Q: What does HSE06-D3(BJ)//r2SCAN+rVV10 give for the etch step (*O)SiF3 + HF(g) + NH3(g) → *OH + NH3(g) + SiF4(g) (HF breaking the last Si-O back bond, with NH3 as the proton's relay; once the site has reacted with 1 HF) on a-SiO$_2$ with a surface fluorine concentration of 4.1 at./nm² (Si site, reactant r(Si-F) = 1.56, 1.57, 1.57 Å and r(Si-O) = 1.61 Å, rupture of the 1.61 Å bond, A$_{cell}$ = 1.45 nm²) (remark: one edge is a state of the slab's back; one patch of a glass that a learned potential made; one site of one small amorphous model; the saddle covers only a later part of the step; the surface is metastable, as it has a lower form)?
A: The theoretical thin-slab band gap including surface states at the transition state is 7.34 eV.

Task: estimate the HSE06-D3(BJ)//r2SCAN+rVV10 result for the reaction P(SiH3)3(g) + Cl* → P(SiH3)2* + SiH3Cl(g) (exchange with a surface group; the two bonds swap partners) at a surface Si atom on Cl/Si(111) (in-plane supercell area of 1.15 nm²) (remark: its k-points omit Γ, so the gap may be too wide).
Answer: theoretical HOMO–LUMO gap of the thin slab before reaction (including surface states) 1.62 eV, top of the slab's occupied states referenced to vacuum before the step -6.32 eV, slab LUMO energy relative to vacuum before the reaction step -4.70 eV, theoretical band gap of the thin slab at the transition state (surface states included) 1.63 eV, theoretical thin-slab band gap including surface states after the reaction and removal of any gaseous product 1.59 eV and position of the slab's highest filled level on the vacuum scale following the reaction and release of any volatile product -6.06 eV